Simulation summary

HSE06-D3(BJ)//r2SCAN+rVV10 gives the reaction O-H* + MoCl5 → O-MoCl4* + HCl at a full inhibitor layer of FC6H4NH2 (bound by FC6H4NH2 + OH* → C6H5NF* + H2O; 3.6 per nm²), less one molecule per cell, on amorphous Al2O3 with 7.2 OH per nm² (1.11 nm² cell) (remark: not checked against measurements; one patch of a glass that a learned potential made; other bonds change too; the slab has a lower form) a reaction energy (from the separated reactants to the adsorbed products) of -0.86 eV and a reaction energy (from the separated reactants to the separated products) of -1.00 eV.
transition-state theory on optB88-vdW//r2SCAN+rVV10 predicts that the reaction Mo(PhEt)(PhEt·H)* + H2 → Mo(PhEt·H)(H2)* + PhEt (with the co-reactant's H-H bond parted) on a-TiO$_{2}$/O-Mo(PhEt)(PhEt·H)* with 4.1 OH nm⁻², formed via O-H* + Mo(PhEt)2 → O-Mo(PhEt)(PhEt·H)* (1.46 nm² cell, gas at 10 Pa) (remark: not checked against measurements; a higher saddle may lie on the way; a lower path may exist; an unconfirmed saddle; from a constrained structure, not a true saddle; its electronic state is in doubt; one patch of a glass that a learned potential made; the precursor's own reaction is doubtful) has a log10 of the net rate per site in s⁻¹, ignoring competing reactions (150 °C) of -11.3, a log10 of the net rate per site in s⁻¹, ignoring competing reactions (250 °C) of -8.4, a log10 of the net rate per site in s⁻¹, ignoring competing reactions (350 °C) of -6.4 and a log10 of the net rate per site in s⁻¹, ignoring competing reactions (450 °C) of -4.9.
r2SCAN+rVV10 predicts that MoOF4 adsorbed on a full inhibitor layer of acetic acid (bound by AcOH → C2H3O* + O* + ½ H2; 3.9 per nm²) on bare Mo(110) surface (1.54 nm² cell) has a shortest distance from the molecule's O to the surface's Mo of 2.11 Å, a shortest distance from the molecule's Mo to an inhibitor's O of 2.09 Å, a height of the precursor's Mo above the undisturbed layer's top heavy atom of -0.2 Å and a net Bader charge of the adsorbed molecule of -1.06 e.
r2SCAN+rVV10 predicts that the reaction O-[C3H9Si]* + HfCl4 → O-HfCl3* + [C3H9Si]Cl at a full inhibitor layer of (dimethylamino)trimethylsilane (bound by SiMe3(NMe2) + H* → SiC3H9* + C2H7N; 2.8 per nm²) on OH-terminated wurtzite ZnO(0001) with a bridging hydroxyl density of 5.6 nm⁻² (1.44 nm² cell) (remark: not checked against measurements; the polar slab has an unscreened field) has a reaction energy (from the separated reactants to the separated products) of -1.55 eV.
transition-state theory on r2SCAN+rVV10 predicts that the reaction [C2H3O2]* + Ru(EtCp)2 → EtCp* + [C2H3O2]Ru(EtCp)* (Ru(EtCp)2 = bis(ethylcyclopentadienyl)ruthenium) at a full inhibitor layer of acetic acid (bound by AcOH + OH* → C2H3O2* + H2O; 3.8 per nm²), less one molecule per cell, on disordered RuO$_{2}$ on Ru(0001) with an OH density of 3.8 nm⁻² (ruthenium native-oxide model) (1.57 nm² cell, gas at 10 Pa) (remark: not checked against measurements; from a constrained structure, not a true saddle; one patch of a glass that a learned potential made; the reference layer relaxed to a lower form; with estimated vibrations) has a log10 of the prefactor of the reaction from the adsorbed state in s⁻¹ (250 °C) of 13.5 and a log10 of the rate constant of the reaction from the adsorbed state in s⁻¹ (250 °C) of -8.3.
transition-state theory on optB88-vdW//r2SCAN+rVV10 predicts that the reaction N-H* + Ir(acac)3 → N-Ir(acac)2* + Hacac (Ir(acac)3 = tris(acetylacetonato)iridium) on non-crystalline Si$_{3}$N$_{4}$ with 4.3 surface NH$_{2}$ and 4.3 surface NH per square nanometer (2.33 nm² cell, gas at 10 Pa) (remark: not checked against measurements; its edge-sharing tetrahedra may be unusually reactive; one patch of a glass that a learned potential made; the slab has a lower form) has a Arrhenius activation energy of desorption of the gaseous product (250 °C) of 1.22 eV and a log10 of the rate constant of desorption of the gaseous product in s⁻¹ (250 °C) of 8.2.
ωB97M-V//r2SCAN+rVV10 gives tricarbonyl(2,3-dimethylbutadiene)ruthenium adsorbed on Si(110):H with one Si–H bond per top-layer atom (1.25 nm² cell) (remark: not checked against measurements) a molecular adsorption energy (negative if bound) of -0.55 eV.
r2SCAN+rVV10 predicts that the reaction Ru(acac)(CO)2* + H2 → RuH(CO)2* + Hacac on amorphous MoO3 with 4.1 OH per nm² (a model of molybdenum's native oxide), carrying the product of O-H* + Ru(acac)2(CO)2 → O-Ru(acac)(CO)2* + Hacac (1.46 nm² cell) (remark: not checked against measurements; a lower path may exist; one patch of a glass that a learned potential made; the precursor's own reaction is doubtful) has an activation barrier (from the adsorbed state) of 1.90 eV and a transition-state energy (relative to the separated reactants) of 1.85 eV.
HSE06-D3(BJ)//r2SCAN+rVV10 gives the reaction Mo(PhEt)(PhEt·H)* + H2 → Mo(PhEt·H)(H2)* + PhEt (with the co-reactant's H-H bond parted) on methylated amorphous SiO2 (a model of SiOCH), with 2.8 Si-CH3 and 1.4 OH per nm², carrying the product of O-H* + Mo(PhEt)2 → O-Mo(PhEt)(PhEt·H)* (1.45 nm² cell) (remark: not checked against measurements; a lower path may exist; an approximate top, which may be no true saddle; its electronic state is in doubt; one patch of a glass that a learned potential made; the precursor's own reaction is doubtful; the slab may have a lower form) an activation barrier (from the adsorbed state) of 1.01 eV and a transition-state energy (relative to the separated reactants) of 0.92 eV.
r2SCAN+rVV10 gives dicarbonyl(methylcyclopentadienyl)(nitrosyl)molybdenum adsorbed on a full inhibitor layer of aniline (bound by aniline → C6H6N* + ½ H2; 2.7 per nm²), less one molecule per cell, on bare W(110) surface (1.48 nm² cell) (remark: not checked against measurements) a molecular adsorption energy (negative if bound) of -1.20 eV.
transition-state theory on optB88-vdW//r2SCAN+rVV10 gives the reaction MoO2Cl2 → MoOCl2* + O* at a full inhibitor layer of pyridine (bound by pyridine → C5H4N* + ½ H2; 5.2 per nm²) on bare cubic TaN(100), distorted (1.54 nm² cell, gas at 10 Pa) (remark: not checked against measurements; the adsorbed precursor is ionized, so this holds only at about one per cell; the ideal slab's distortion is peculiar to this cell; the product can fall back, so it assumes a further step that takes 1 s; the reference layer relaxed to a lower form; with estimated vibrations) a log10 of the net rate per site in s⁻¹, ignoring competing reactions (250 °C) of -9.1, a log10 of the net rate per site in s⁻¹, ignoring competing reactions (400 °C) of -9.2 and a log10 of the net rate per site in s⁻¹, ignoring competing reactions (550 °C) of -10.2.
transition-state theory on rev-vdW-DF2//r2SCAN+rVV10 (no better than guessing on published processes) predicts that the initial uptake of tricarbonyl(trimethylenemethane)ruthenium with no inhibitor on W(110) with a half monolayer of threefold-hollow O in a (2×1) cell, compared with amorphous SiO$_{2}$ at 4.1 OH nm⁻² (precursor at 10 Pa) (remark: this method missed its lab check on sticking probabilities; first steps on ideal surfaces, not a film's selectivity; one patch of a glass that a learned potential made; the limits are for a further step that takes 1 s or no time; the reference surface relaxed to a lower form; the slab has a lower form; this approach missed its lab check on selectivity; uptake on O-covered W is rough) has a lower limit of log10 of the uptake rate on O-covered W over that on SiO2 (150 °C) of 0.8, a lower limit of log10 of the uptake rate on O-covered W over that on SiO2 (250 °C) of 0.5, a lower limit of log10 of the uptake rate on O-covered W over that on SiO2 (350 °C) of 0.5, a upper limit of log10 of the uptake rate on O-covered W over that on SiO2 (150 °C) of 8.0, a upper limit of log10 of the uptake rate on O-covered W over that on SiO2 (250 °C) of 8.5 and a upper limit of log10 of the uptake rate on O-covered W over that on SiO2 (350 °C) of 9.0.